Simulation summary

Task: estimate the PBEsol result for Sc2IrCo [Fm-3m].
Answer: density of states within about 0.2 eV of the Fermi level 0.347 states/eV per atom, mean Fermi velocity 4.609 10⁵ m/s, spin polarisation near the Fermi level 32.83 % and largest spin moment on one atom 0.421 μB

Q: What does HSE06 give for Al1 In1 Y3 Zn1 [I4/mmm]?
A: The energy of formation is -0.50 eV/atom.